At the r2SCAN+rVV10 level, a single Ge adatom on TiN(111), with a full layer of O in the places of the next N (remark: this method missed its lab check on barriers; an idealized termination) shows a hopping diffusion barrier E$_{hop}$ along the lowest-barrier direction of 0.279 eV.
According to DD-r2SCAN, tantalum replacing zirconium neighboring scandium replacing zirconium in monoclinic ZrO$_{2}$ (energetically preferred configuration in each charge state) (remark: the supercell may bias an open shell's anisotropy; not checked against measurements) has a lowest eigenvalue of the elastic dipole tensor in charge state +1, with the Fermi level at the VBM (positive for lattice expansion) of -11.1 eV, a P$_{2}$ (principal elastic dipole components ordered P$_{1}$ ≤ P$_{2}$ ≤ P$_{3}$, positive = expansive), q = +1, E$_{F}$ = E$_{VBM}$ of -6.3 eV and a largest eigenvalue of the defect force-dipole tensor at charge +1, with the Fermi level at the valence band edge (positive when the defect expands the lattice) of -3.8 eV.
At the RPBE//rev-vdW-DF2 level, SiHI$_{2}$ on Si-terminated tetragonal MoSi$_{2}$(112) with 2.4 (CH$_{3}$)$_{3}$CN nm⁻² preadsorbed (A = 1.65 nm²) (remark: the same calculation in rev-vdW-DF2 missed its lab check on clean surfaces; an adsorbed state may be short-lived; the clean surface's cell may differ in width) shows a change in adsorption energy relative to the clean surface (positive = weaker binding) of 1.34 eV.
At the HSE06 level, In_Hf near the a-HfO$_{2}$/a-InGaZn$_{4}$O$_{7}$ interface (7-coordinated site (all O) in amorphous HfO$_{2}$, 0.6 Å away from interface 2) (remark: one site in one model; involves a charge at which the stack's own anions bond to each other; not converged with the cell's size; this method missed its lab check; includes rebonding) shows a 1D configuration coordinate offset ΔQ, charge states +1/-1 of 10.2 amu^½ Å.
At the ωB97X-D3(BJ) level, the transition state of the gas-phase ligand metathesis of HfCl$_{4}$ with In(CH$_{3}$)$_{3}$ yielding Hf(CH$_{3}$)Cl$_{3}$ and In(CH$_{3}$)$_{2}$Cl (elementary reaction 2 of 2 in the spin-singlet route) shows a Hf-Cl bond length (bond that breaks during the reaction) of 2.66 Å, a Mayer bond order of the Hf–Cl bond broken in the reaction of 0.46, an In-C bond length (bond that breaks during the reaction) of 3.26 Å, a Mayer bond order of the In–C bond broken in the reaction of 0.08, a distance between the Hf and C atoms that become bonded in the reaction of 2.22 Å and a bond order (Mayer) of the Hf–C bond formed on going from reactants to products of 1.03.
According to r2SCAN, a titanium-site vacancy neighboring the hydrogen interstitial in TiSi$_{2}$ (space group Cmcm) (remark: not checked against measurements) has a ΔE$_{f}$ relative to the most stable H site (Ti-rich limit set by E$_{f}$ = 0 for a native defect) of 3.03 eV, a ΔE$_{f}$ relative to the most stable H site (Si-rich limit set by E$_{f}$ = 0 for a native defect) of 0.00 eV and a relative formation energy of H (most stable site = 0) at chemical potentials midway between the two limits of 1.20 eV.
According to binary-encounter-Bethe (BEB) theory on G0W0 levels//ωB97X-D3(BJ), gaseous SnMe2(OH) (name: hydroxodimethyltin) (remark: not checked against measurements) has a Maxwellian electron-impact ionization rate coefficient at T$_{e}$ = 2 eV of 5.2e-16 m³/s, a Maxwellian electron-impact ionization rate coefficient at T$_{e}$ = 3 eV of 3.4e-15 m³/s, a Maxwellian electron-impact ionization rate coefficient at T$_{e}$ = 5 eV of 2e-14 m³/s and a Maxwellian electron-impact ionization rate coefficient at T$_{e}$ = 10 eV of 9.6e-14 m³/s.
At the r2SCAN+rVV10 level, the reaction O-H* + (O)2TiCl2* → (O)3TiCl* + HCl (later ligand exchange; following O-H* + TiCl4 → O-TiCl3* + HCl and then O-H* + O-TiCl3* → (O)2TiCl2* + HCl; the grafted Ti is bonded to two O and one OH of the surface) on hydroxylated α-Al2O3(0001), with 15.3 bridging OH per nm² (1.37 nm² cell) shows a zero-point vibrational contribution to the energy of reaction to the separated products of -0.16 eV.
According to optB86b-vdW, a two-layer ZrSSe on SnS$_{2}$ heterostructure in the AbC BaC stacking, with S-Zr-Se sequence from the bottom in the top layer (atomic planes listed from the bottom, A/B/C for anions, layers strained to share one in-plane unit cell) (remark: not checked against measurements; sensitive to the choice of valence shells) has a total energy minus that of the AbC AcB-stacked structure of -15.19 meV per unit cell and an interlayer separation measured between the facing planes of atoms of 2.937 Å.
At the r2SCAN+rVV10 level, potassium replacing aluminum in ordered AlSb$_{0.75}$As$_{0.25}$ (space group P$\bar{4}$3m) (chemically ordered alloy) (remark: the spin is unsure) shows a no. of unpaired e⁻ (charge +1) of 1, a no. of unpaired e⁻ (charge -1) of 1, a no. of unpaired e⁻ (charge -2) of 0.0, a m$_{loc}$(K), q = +1, PAW-sphere projection of 0.03 Bohr magnetons and a m$_{loc}$(K), q = -1, PAW-sphere projection of 0.02 Bohr magnetons.
According to r2SCAN with HSE06 band edges, Pt on Al's site in Al7BN8 (space group Cm) (an ordered alloy, on the 4b site with 4 N neighbours at a mean 1.90 Å) (remark: a charge may not be stable) has a maximum stable charge state, q$_{max}$ of 3 e.
At the r2SCAN+rVV10 level, the etch step CH3Cl(g) → CH3 (on 3 Ti) + Cl (on 3 Ti) (CH3Cl breaking its C-Cl bond) on clean Ti(0001) (cell area 1.19 nm²) (remark: not checked against measurements; r2SCAN+rVV10's magnetism here may be an artefact) shows a binding energy of the reactant on the surface before reaction (negative if bound) of -0.53 eV and a product energy with respect to the separated reactants of -4.41 eV.
According to rev-vdW-DF2, an ordered monolayer of the carboxylic acid C9H18O2 (R-COOH → RCOO* + ½ H2, R = octyl) on bare ZrN(100) (3.82 molecules per nm², 2 per cell) (remark: this kind of calculation missed its lab check) has a height of the monolayer's topmost atom above that of the uncoated surface, excluding hydrogen atoms of 9.9 Å.
According to r2SCAN, interstitial iodine (I$_\text{i}$) diffusion in Mo (space group Im$\bar{3}$m) (remark: not checked against measurements; the small cell strains the interstitial, raising its energy; the small cell strains the saddle, raising its energy) has a migration energy for three-dimensional diffusion excluding zero-point energy of 0.55 eV and a migration energy for three-dimensional diffusion including zero-point energy of 0.53 eV.
At the LAK on r2SCAN geometries level, an O atom (bonded to 3 Ga; 2.82 Å from the defect) at an O vacancy holding one H (charge -1; as H on metal; the missing O was bonded to 3 Ga; nearest metals Ga at 1.8 Å, Ga at 1.8 Å, Ga at 2.6 Å, Ga at 3.4 Å and Ga at 3.5 Å) in In-Ga-O in the amorphous phase (In:Ga at. ratio 1:5) (remark: such values missed their lab check; a learned potential made the glass; metals trap two of the electrons, and in HSE06 such forms are almost never as stable as charge +1; includes a lasting rearrangement of the glass) shows a nuclear quadrupole coupling constant C_Q of ¹⁷O of 5.24 MHz.
According to HSE06 on r2SCAN geometries, an O atom (bonded to 4 Zn; 3.00 Å from the defect) at an O vacancy holding one H (charge +1; as H on metal; the missing O was bonded to 1 Ga and 2 Zn; nearest metals Ga at 1.8 Å, Zn at 1.9 Å, Zn at 2.4 Å, Zn at 3.3 Å and Zn at 3.6 Å) in Ga-Zn-O in the amorphous phase (Ga:Zn at. ratio 1:5) (remark: such values missed their lab check; a learned potential made the glass) has a nuclear quadrupole coupling constant C_Q of ¹⁷O of 3.65 MHz.